tetragonal FeCo₂Zn in P4/mmm
functional: r2SCAN
remark: metallic, and in good metals electrons carry most of the heat
B/G: 1.80
compressional wave velocity: 5.98 km s⁻¹
transverse elastic wave velocity v_t: 3.38 km s⁻¹
Debye-averaged speed of sound: 3.76 km s⁻¹
Debye temp.: 495 K
κ_L,min: 1.4 W/mK

monoclinic C₄H₁₈CaCl₂O₈ in C2/c
functional: r²SCAN+rVV10
B/G: 2.42
compressional wave velocity: 4.48 km s⁻¹
transverse elastic wave velocity v_t: 2.31 km s⁻¹
Debye-averaged speed of sound: 2.59 km s⁻¹
Debye temp.: 371 K
κ_L,min: 1.2 W/mK